{"formula": "the gas-phase reaction Ga(tfac) → Ga + tfac", "case": "tfac: trifluoroacetylacetonato", "xc": "PBE0-D3(BJ)", "remark": "not checked against measurements", "bond-breaking enthalpy at 298 K [kJ/mol]": 419.6, "ΔS(298 K, 1 bar) for the reaction [J/(mol K)]": 138}
{"formula": "the gas-phase reaction Sb(OH)3 → Sb(OH)2 + OH", "xc": "ωB97M(2)//PBE0-D3(BJ)", "remark": "not checked against measurements", "bond-breaking enthalpy at 298 K [kJ/mol]": 383.7}
{"formula": "gas-phase reaction La(iPr-fmd)3 → La(iPr-fmd)2 + iPr-fmd", "case": "iPr-fmd: N,N'-diisopropylformamidinato", "xc": "ωB97M-V//PBE0-D3(BJ)", "remark": "not checked against measurements", "bond-breaking enthalpy at 298 K [kJ/mol]": 493.9, "ΔrG (298 K, 1 bar) [kJ/mol]": 425, "ΔrG (500 K, 1 bar) [kJ/mol]": 375, "ΔrG (700 K, 1 bar) [kJ/mol]": 325}
{"formula": "gas-phase reaction SnMe3(OMe) → SnMe2(OMe) + Me", "xc": "ωB97M-V//PBE0-D3(BJ)", "bond-breaking enthalpy at 298 K [kJ/mol]": 288.8, "ΔrG (298 K, 1 bar) [kJ/mol]": 241, "ΔrG (500 K, 1 bar) [kJ/mol]": 207, "ΔrG (700 K, 1 bar) [kJ/mol]": 174}
{"formula": "gas-phase reaction ReCp(CO)2(PMe3) → ReCp(CO)(PMe3) + CO", "xc": "CCSD(T)//PBE0-D3(BJ)", "remark": "not checked against measurements; a ground state's spin is unsure", "bond-breaking enthalpy at 298 K [kJ/mol]": 299.0}
{"formula": "gas-phase reaction Ta(NEt2)5 → Ta(NEt2)4 + NEt2", "xc": "ωB97M(2)//PBE0-D3(BJ)", "remark": "not checked against measurements", "bond-breaking enthalpy at 298 K [kJ/mol]": 276.6}
{"formula": "gas-phase reaction In(triaz) → In + triaz", "case": "triaz: 1,3-diisopropyltriazenido", "xc": "ωB97M(2)//PBE0-D3(BJ)", "remark": "not checked against measurements; spin-orbit coupling is treated only roughly", "bond-breaking enthalpy at 298 K [kJ/mol]": 308.2}
{"formula": "gas-phase reaction In(NMe2)2 → In(NMe2) + NMe2", "xc": "CCSD(T)//PBE0-D3(BJ)", "remark": "not checked against measurements; the program warned about an electronic state", "bond-breaking enthalpy at 298 K [kJ/mol]": 58.1}